| Crystal | Space group | Case | Functional | Remark | Result |
|---|---|---|---|---|---|
| monoclinic Ti2HfMoC4 | C2/m | - | OFR2 | - | theoretical bandgap 0.0 eV |
| orthorhombic Ga4PAs2Sb | Amm2 | Vac_P^{0} center, 32-atom cell, from the pure elements | PET-OMat-S (machine-learned potential) | - | E_f 2.9 eV |
| ScZrSnC | P-6m2 | (11-20) surface, 8.3 Å film | BEEF-vdW | - | electronic DOS in a window of about ±0.2 eV centered on the Fermi energy 0.626 states/eV per atom |
| Ti2WGe2 | P4/mbm | - | SG4 | - | electronic DOS in a window of about ±0.4 eV centered on the Fermi energy 0.451 states/eV per atom |
| monoclinic Ca4S3OCl4 | C2 | - | rev-vdW-DF2 | doubtful: the cell and its end members may not have kept one structure | formation energy referenced to the C2/m phases of CaOCl and CaSCl -2.513 meV per atom |
| rhombohedral YTaN2 | R-3m | La_Y center, 1 in 7 | DFT (r2SCAN) | - | electronic DOS in a window of about ±0.4 eV centered on the Fermi energy 0.328 states/eV per atom |
| ZrSiO4 | I41/amd | Ni substituting for Zr, 1 in 6 | DFT (r2SCAN) | - | unit-cell parameter a 6.596 angstrom; c-axis lattice parameter 6.001 angstrom; doped-site bond distance d_avg, averaged over the 8 nearest neighbours 2.220 angstrom; relative change in volume per atom -0.733 % |
| tetragonal V3W5 | P4/mmm | - | DFT-PBEsol | - | minimum optical phonon frequency ω_min at the Γ point (imaginary modes negative) 59.73 1/cm |
| monoclinic Sc6Co3As2P | C2 | - | SevenNet-0 (machine-learned potential) | - | transverse elastic wave velocity in the polycrystal 2.298 km s⁻¹; Debye temperature from elastic wave velocities 298.7 K |
| monoclinic Hf3Ti2C5 | C2/m | Nb_Ti center, 1 in 6 | OFR2 | doubtful: it includes the strain energy of another functional's geometry | energy of substitution 0.2 eV |
| TiZn3 | - | (0001) film, about 8 Å thick, with Pt for the outermost Zn | DFT-PBEsol | - | electronic DOS in a window of about ±0.2 eV centered on the Fermi energy 0.635 states/eV per atom |
| orthorhombic CoNiCu3 | Imm2 | - | hybrid DFT (HSE06) | - | theoretical bandgap 0.0 eV |
| orthorhombic Nb6WMo5 | Immm | (001) surface plane, 6.8 Å film | DFT (r2SCAN) | - | average nearest-neighbor distance ⟨dNN⟩ 2.750 angstrom; height difference between the highest and lowest nuclei in the film 4.488 angstrom; minimum atomic pair distance r_min 2.737 angstrom |
| trigonal BaMgBiH | P3m1 | Vac_Bi^{0} center, 32-atom cell | r2SCAN+rVV10 | doubtful | net μ_spin per cell 1 μB |
| monoclinic CoSeBr | C2/m | sheet, 1 layer | rVV10 | - | ionization potential (IP) 5.6 eV |
| HfZrS2Se2 | Pm | sheet, 2 layers | r2SCAN+D3(BJ) | doubtful | electron affinity 5.1 eV |